## spinel Ga2ZnO4, temperature: 300
Boltzmann equation in r2SCAN results
mean lattice thermal conductivity at 300 K by the Boltzmann equation in r2SCAN: 23.68 W/(m K)
lattice thermal conductivity in r2SCAN at 300 K in the worst direction: 23.7 W/(m K)
ratio of the best direction's lattice thermal conductivity to the worst's at 300 K by the Boltzmann equation in r2SCAN: 1.00
mean width of the phonons, as a share of their frequency, at 300 K by the Boltzmann equation in r2SCAN: 1.54 %
share of the lattice thermal conductivity that is tunnelling between modes at 300 K by the Boltzmann equation in r2SCAN: 3.32 %
experiment: thermal conductivity = 22.1 W/(m K) (spinel, single crystal, 298 K)

## WBa2O5 (P4mm)
r²SCAN results
shear modulus: 26 GPa
Young's modulus: 66 GPa

## K4CuIn5Se10 (C2)
r2SCAN+rVV10 results
density: 4.71 g/cm³
cohesive energy: 3.34 eV/atom

## Tc3O8 (Pmma)
r²SCAN results
bulk modulus: 221 GPa

## SnRh (P-62m), (11-21) face
r²SCAN results
surface energy: 1.47 J/m2

## ZnTlRbSiTe4 (C2/c)
HSE results
magnetic moment: 0.00 μB/atom

## Bi2InNi3Zr2Y (Imm2), temperature: 300
Boltzmann equation in PET-MAD, on a structure that the potential relaxed and DFT didn't results
mean lattice thermal conductivity at 300 K by the Boltzmann equation in a learned potential: 5.33 W/(m K)
lattice thermal conductivity in its best direction at 300 K by the Boltzmann equation in a learned potential: 5.95 W/(m K)
lattice thermal conductivity in its worst direction at 300 K by the Boltzmann equation in a learned potential: 4.45 W/(m K)
ratio of the best direction's lattice thermal conductivity to the worst's at 300 K by the Boltzmann equation in a learned potential: 1.34
mean lattice thermal conductivity with one isotope of each element at 300 K by the Boltzmann equation in a learned potential: 5.37 W/(m K)
mean width of the phonons, as a share of their frequency, at 300 K by the Boltzmann equation in a learned potential: 1.00 %

## IrRh2 (P63/mmc)
GGA-PBEsol results
bulk modulus: 327 GPa

## Li2WSiN4 (I-4)
r²SCAN results
density: 5.14 g/cm³
energy above competing phases: 29 meV/atom
cohesive energy: 5.32 eV/atom

## ZnHfN2 (Pna21), (010) surface
r²SCAN results
surface energy: 1.80 J/m2

## NbCrO4 (P2/c)
r2SCAN+U results
magnetic moment: 0.00 μB/atom

## CdLuF5 (P21/c)
PBE0 results
volume: 12.8 Å³/atom

## Co2MnHf (Fm-3m)
r²SCAN results
formation energy: -0.35 eV/atom

## OF7P (P1)
r2SCAN+rVV10 results
volume: 13.4 Å³/atom

## InBiS2 (P63/mmc)
r2SCAN+rVV10 results
volume: 25.4 Å³/atom

## CaNaI3 (R3c)
r²SCAN results
shear modulus: 8 GPa
Young's modulus: 21 GPa